Simulation summary

crystal & symmetry & theory & result \\
\hline
Ra3Am2O7 & I4/mmm & r²SCAN & atomic volume 18.6 Å^3/atom \\
Ba$_{2}$Zn$_{4}$In$_{3}$Ga & P$\bar{4}$m2 & r²SCAN & second-order elastic constant C$_{11}$ 82.8 GPa; second-order elastic constant C$_{12}$ 20.6 GPa; second-order elastic constant C$_{13}$ 35.5 GPa; second-order elastic constant C$_{33}$ 74.7 GPa; second-order elastic constant C$_{44}$ 20.6 GPa; second-order elastic constant C$_{66}$ 23.7 GPa \\
C$_{7}$H$_{6}$CuIN$_{4}$ & C2 & r²SCAN+rVV10 & second-order elastic constant C$_{46}$ -1.1 GPa \\
Ag$_{2}$SnAsS$_{4}$ & P1 & r²SCAN & average interband dielectric loss factor ε″ over the 800–2500 nm band 8.0 \\
Sc$_{2}$SbP & P6$_{3}$/mmc & r²SCAN & Sc 3d projected DOS at the Fermi level (states/eV per Sc atom) 0.32; Sb 5s projected DOS at the Fermi level (states/eV per Sb atom) 0.001; Sb 5p projected DOS at the Fermi level (states/eV per Sb atom) 0.19; P 3p projected DOS at the Fermi level (states/eV per P atom) 0.050 \\
Hf2MoAu & P4/mmm & r²SCAN & mean Bader atomic volume of hafnium 14.6 Å^3; mean Bader atomic volume of molybdenum 21.2 Å^3; mean Bader atomic volume of gold 24.4 Å^3 \\
Sc$_{6}$RuSb$_{2}$ & P$\bar{6}$2m & r²SCAN & Sc 3d projected DOS at the Fermi level (states/eV per Sc atom) 0.93; Ru 4d projected DOS at the Fermi level (states/eV per Ru atom) 0.54; Sb 5s projected DOS at the Fermi level (states/eV per Sb atom) 0.007; Sb 5p projected DOS at the Fermi level (states/eV per Sb atom) 0.083 \\
AgCuAs2Se4 & Fmm2, no. 42 & r²SCAN+rVV10 & unscreened plasma frequency 2.51 eV; root-mean-square Fermi velocity 5.08 ×10⁵ m/s; ρλ 44.3 ×10⁻¹⁶ Ω m²; ω$_{p}$,min 1.22 eV; plasma frequency along the direction where it is highest 3.32 eV; ρλ product along the best axis 27.3 ×10⁻¹⁶ Ω m² \\